Simulation summary

MnPdSb₆ (space group Pn3̄) by r²SCAN+rVV10 -> density ρ 7.09 g/cm^3, cohesive energy 3.24 eV atom⁻¹, DOS at the Fermi level 0.48 per eV per atom
In2O (space group Ibam) by r2SCAN meta-GGA -> density ρ 6.71 g/cm^3, E_hull (compound itself excluded from the hull) 121 meV atom⁻¹, cohesive energy 3.46 eV atom⁻¹, DOS at the Fermi level 0.16 per eV per atom; vs experiment: In2O (phase not stated): density 6.99 g/cm³
Au₂WSiTe₅ (space group P1̄) by r²SCAN+rVV10 -> density ρ 8.30 g/cm^3, E_hull (compound itself excluded from the hull) 102 meV atom⁻¹, cohesive energy 3.73 eV atom⁻¹, DOS at the Fermi level 0.27 per eV per atom
ZnBe₂Se₃ (space group P3₁) by r²SCAN+rVV10 -> density ρ 4.74 g/cm^3, E_hull (compound itself excluded from the hull) 14 meV atom⁻¹, cohesive energy 3.82 eV atom⁻¹
ZnScNb2N5 (space group Cm) by r2SCAN meta-GGA -> density ρ 5.59 g/cm^3, E_hull (compound itself excluded from the hull) 106 meV atom⁻¹, cohesive energy 5.80 eV atom⁻¹
FeAl₂Ge (space group P4₂/mnm) by r2SCAN meta-GGA -> density ρ 4.88 g/cm^3, E_hull (compound itself excluded from the hull) 108 meV atom⁻¹, cohesive energy 4.01 eV atom⁻¹, DOS at the Fermi level 0.23 per eV per atom
In₂SnO₄ (space group P2₁/c) by r²SCAN+rVV10 -> density ρ 6.52 g/cm^3, E_hull (compound itself excluded from the hull) 40 meV atom⁻¹, cohesive energy 4.62 eV atom⁻¹
TiBN₂ (space group P2₁) by r2SCAN meta-GGA -> density ρ 3.61 g/cm^3, E_hull (compound itself excluded from the hull) 73 meV atom⁻¹, cohesive energy 6.70 eV atom⁻¹, DOS at the Fermi level 0.22 per eV per atom